DFT results

At the PBE level, a sheet of Zr₂S₂SeTe (ε_biax = +1.5% in plane) shows an average nearest-neighbour interatomic distance of 2.656 Å, a thickness d from the bottommost to the topmost atom of 3.237 Å, a shortest center-to-vertex distance in the Zr coordination polyhedron of 2.561 Å and a longest Zr bond length in the first coordination shell of 2.945 Å.

At the PBEsol level, WV₂TaO₈ (Cmm2, No. 35) (using the TaNb₂WO₈ cell parameters) shows an average nearest-neighbour interatomic distance of 1.983 Å and an avg. NN distance at the V site (6 neighbors) of 2.038 Å.

According to PBE, TaHfSr₂O₆ (P4/mmm, No. 123) (+2.25% [001]/[110] shear strain) has an average nearest-neighbour interatomic distance of 2.208 Å, a shortest center-to-vertex distance in the O coordination polyhedron of 2.025 Å and a longest O bond length in the first coordination shell of 2.087 Å.

According to PBE, thortveitite-type magnesium pyroarsenate ((010) biaxial strain, ε∥ = +3%, ε⊥ = 0) has an average nearest-neighbour interatomic distance of 1.785 Å, a shortest center-to-vertex distance in the O coordination polyhedron of 1.703 Å and a longest O bond length in the first coordination shell of 1.752 Å.

At the PBE level, In2CTe (R3m) (+2% biaxial strain in the (0001) plane, other dimensions held) shows an average nearest-neighbour interatomic distance of 2.414 Å, a shortest center-to-vertex distance in the In coordination polyhedron of 2.208 Å and a longest In bond length in the first coordination shell of 2.388 Å.

According to PBE, MnS (manganese sulfide) (Cmc2₁, No. 36) (uniaxial [100] strain of -2.25%, laterally clamped) has an average nearest-neighbour interatomic distance of 2.352 Å, a shortest center-to-vertex distance in the S coordination polyhedron of 2.352 Å and a longest S bond length in the first coordination shell of 2.364 Å.

At the PBE level, Ru₂CaSrO₆ (I-42m, No. 121) (uniaxial [100] strain of +3%, laterally clamped) shows an average nearest-neighbour interatomic distance of 2.112 Å, a shortest center-to-vertex distance in the Sr coordination polyhedron of 2.591 Å and a longest Sr bond length in the first coordination shell of 2.830 Å.

At the PBEsol level, Ni₈PtFe₃ (Pmmm, No. 47) ((001) biaxial strain, ε∥ = +3%, ε⊥ = 0) shows an average nearest-neighbour interatomic distance of 2.514 Å, a shortest center-to-vertex distance in the Pt coordination polyhedron of 2.581 Å and a longest Pt bond length in the first coordination shell of 2.609 Å.

At the PBEsol level, HfTi2O6 (I4/mmm) (on the lattice of HfSn2O6) shows an average nearest-neighbour interatomic distance of 2.188 Å and an avg. NN distance at the Ti site (8 neighbors) of 2.184 Å.

According to PBE+D3(BJ), MoWS₂Se₂ (P-6m2, No. 187) ((0001) biaxial strain, ε∥ = +3%, ε⊥ = 0) has an average nearest-neighbour interatomic distance of 2.491 Å, a shortest center-to-vertex distance in the Mo coordination polyhedron of 2.440 Å and a longest Mo bond length in the first coordination shell of 2.440 Å.

At the PBEsol level, NbTaLi₂O₆ (R-3, No. 148) ((0001) biaxial strain, ε∥ = +2.4%, ε⊥ = 0) shows an average nearest-neighbour interatomic distance of 2.012 Å, a shortest center-to-vertex distance in the Nb coordination polyhedron of 1.994 Å and a longest Nb bond length in the first coordination shell of 1.994 Å.

According to PBEsol, GeZr₃O₈ (R-3m, No. 166) (using the HfZr₃O₈ cell parameters) has an average nearest-neighbour interatomic distance of 2.145 Å and an avg. NN distance at the Ge site (8 neighbors) of 2.122 Å.

According to PBE+D3(BJ), V₃WSe₇Te (P3m1, No. 156) (using the WMo₃Se₇Te cell parameters) has an average nearest-neighbour interatomic distance of 2.511 Å and an avg. NN distance at the V site (6 neighbors) of 2.514 Å.

According to PBE, tetragonal strontium molybdate (uniaxial [001] strain of +3%, laterally clamped) has an average nearest-neighbour interatomic distance of 1.933 Å, a shortest center-to-vertex distance in the Mo coordination polyhedron of 1.788 Å and a longest Mo bond length in the first coordination shell of 1.788 Å.

At the PBE level, HfGeO4 (I41/a) (-1.5% uniaxial strain along [100], other dimensions held) shows an average nearest-neighbour interatomic distance of 1.842 Å, a shortest center-to-vertex distance in the Ge coordination polyhedron of 1.786 Å and a longest Ge bond length in the first coordination shell of 1.788 Å.

At the PBEsol level, a sheet of GaSe (gallium selenide) (+1.6% uniaxial strain along the shortest lattice vector) shows an average nearest-neighbour interatomic distance of 2.455 Å, a thickness d from the bottommost to the topmost atom of 4.790 Å, a shortest center-to-vertex distance in the Se coordination polyhedron of 2.468 Å, a longest Se bond length in the first coordination shell of 2.479 Å and an in-plane transverse strain of -0.403 %.

At the PBE level, CrRuN₂ (P3m1, No. 156) (using the RuWN₂ cell parameters) shows an average nearest-neighbour interatomic distance of 1.954 Å and an avg. NN distance at the Cr site (4 neighbors) of 1.905 Å.

At the PBEsol level, Ti₂ZrPb₃O₉ (P4mm, No. 99) ((001) biaxial strain, ε∥ = +2%, ε⊥ = 0) shows an average nearest-neighbour interatomic distance of 2.056 Å, a shortest center-to-vertex distance in the Zr coordination polyhedron of 1.963 Å and a longest Zr bond length in the first coordination shell of 2.073 Å.

At the PBE level, theta-alumina (uniaxial [010] strain of +4.5%, laterally clamped) shows an average nearest-neighbour interatomic distance of 1.817 Å, a shortest center-to-vertex distance in the Al coordination polyhedron of 1.779 Å and a longest Al bond length in the first coordination shell of 2.093 Å.

At the PBEsol level, LiBiO₃ (lithium bismuthate) (R-3c, No. 167) (using the LiNbO₃ cell parameters) shows an average nearest-neighbour interatomic distance of 1.834 Å and an avg. NN distance at the Bi site (6 neighbors) of 2.046 Å.

According to PBE, Cu2As2O7 (C2) (+2% biaxial strain in the (100) plane, other dimensions held) (remark: not the ground state) has an average nearest-neighbour interatomic distance of 1.754 Å, a shortest center-to-vertex distance in the As coordination polyhedron of 1.688 Å and a longest As bond length in the first coordination shell of 1.769 Å.

According to PBEsol, TaAs (tantalum arsenide) (I4₁md, No. 109) (using the TaP cell parameters) has an average nearest-neighbour interatomic distance of 2.516 Å and an avg. NN distance at the As site (6 neighbors) of 2.517 Å.

According to PBE, CrTiMoN3 (P3m1) (on the lattice of CrTiZrN3) has an average nearest-neighbour interatomic distance of 2.133 Å and an avg. NN distance at the Mo site (6 neighbors) of 2.214 Å.

At the PBEsol level, Ge₂Si (P3m1, No. 156) ((0001) biaxial strain, ε∥ = +4.5%, ε⊥ = 0) shows an average nearest-neighbour interatomic distance of 2.458 Å, a shortest center-to-vertex distance in the Si coordination polyhedron of 2.436 Å and a longest Si bond length in the first coordination shell of 2.506 Å.